DFT results

r2SCAN molecular dynamics gives the recoil ejection of GeHCl2 from the surface of HCl/Ge(100) at a coverage of 6.3 HCl per nm² (starting from the clean p(2×2) buckled-dimer surface) (T = 0 K, supercell area 1.28 nm², one trajectory following a 3.146 eV outward normal recoil of the whole GeHCl2 species, with its Ge atom 1.80 Å deeper than the topmost atom and 1 Ge–Ge bond to the surface) an atomic-sphere magnetic moment of the GeHCl2 group at t = 27.19 fs of 0.00 Bohr magnetons, an atomic-sphere magnetic moment of the GeHCl2 group at t = 55.79 fs of 0.00 Bohr magnetons, an atomic-sphere magnetic moment of the GeHCl2 group at t = 90.99 fs of 0.00 Bohr magnetons, an atomic-sphere magnetic moment of the GeHCl2 group at t = 139.39 fs of 0.00 Bohr magnetons and an atomic-sphere magnetic moment of the GeHCl2 group at t = 229.59 fs of 0.54 Bohr magnetons.

DFT-r2SCAN predicts that a Zn atom (with a share of the trapped electrons; neighbours O at 1.96, 2.01 and 2.16 Å; nearest metal Ga at 2.61 Å; 1.9 Å from the defect) at an O vacancy holding one H (charge -1; as H on metal; the missing O was bonded to 1 Ga and 3 Zn; nearest metals Ga at 1.7 Å, Zn at 1.9 Å, Zn at 2.1 Å, Zn at 2.3 Å and Ga at 3.5 Å) in non-crystalline Ga-Zn oxide of metal composition Ga:Zn = 1:2 (remark: a learned potential made the glass; metals trap two of the electrons, and in HSE06 such forms are almost never as stable as charge +1) has a number of s electrons gained within the atom's sphere on introducing the defect of 0.05.

LAK with a full core hole on r2SCAN geometries gives the mean spectrum of 8 random O atoms in a-InGaZnO (In:Ga:Zn = 1:1:2) (undefected host, quenched structure no. 5, broadening width 1 eV, energies corrected to reproduce the experimental peak in ZnO) (remark: not checked against measurements; a learned potential made the glass) an O K-edge XANES peak cross-section (only peak) of 1.02 Mb.

BEEF-vdW on rescaled rev-vdW-DF2 geometries predicts that Ag in place of one Mo atom 0.7 Å below the Mo(111) surface (remark: the same calculation in rev-vdW-DF2 missed its lab check on pure metals) has an E_f(Ag_Mo) with respect to solid Ag and Mo of 1.02 eV and a segregation energy relative to the equivalent site 5.2 Å below the surface (negative if this site is favored) of -1.30 eV.

r2SCAN on HSE06 geometries gives N on O's site next to interstitial Na in α-quartz SiO2 in P3221 (charge +1, spin 1/2, about C1 symmetry, nucleus: O with 2 Si at 1.60 to 1.62 Å, 2.68 Å from the atom with the most spin) a quadrupolar coupling constant χ of oxygen-17 of -4.76 MHz and an atomic spin population (Voronoi partitioning) of 0.044 electrons.

DFT-r2SCAN predicts that zirconium in place of an tantalum atom in amorphous Ta75Si25 (average over sites) (remark: a learned potential made the glass) has a Bader charge of Zr of 1.05 e, a volume assigned to zirconium by Bader partitioning of the charge density of 14.1 Å^3, an atomic magnetic moment of Zr of 0 Bohr magnetons and a nearest-neighbor distance of Zr of 2.58 Å.

DFT-HSE06 predicts that W(Hf)–S(O) in monoclinic HfO2 in P21/c, no. 14 (charge +1, spin 1/2, on the O site with 4 Hf at a mean 2.20 Å, about C1 symmetry, nucleus: S with 1 W at 2.27 Å and 3 Hf at 2.44 to 2.50 Å, part of the defect, 2.27 Å from the atom with the most spin) (remark: the isotropic part lacks core polarization) has a ³³S A-tensor eigenvalue with the smallest absolute value of -1.74 MHz, an intermediate-magnitude principal value of the ³³S hyperfine tensor of -9.06 MHz and a ³³S A-tensor eigenvalue with the largest absolute value of -11.9 MHz.

DFT-HSE06 gives Si(Hf)–N(O) in tetragonal HfSiO4 in I41/amd, no. 141 (charge 0, spin 1/2, about Cs symmetry, nucleus: Si with 5 O at 1.80 to 2.00 Å, 1 N at 1.93 Å and 1 Si at 2.61 Å, part of the defect, 1.93 Å from the atom with the most spin) an atomic spin population (Voronoi partitioning) of -0.012 electrons, a l = 0 projected spin population in the atom's PAW sphere of -0.005 electrons, a l = 1 component of the spin population in the atom's PAW sphere of -0.007 electrons and a d-orbital spin population in the atom's PAW sphere of -0.001 electrons.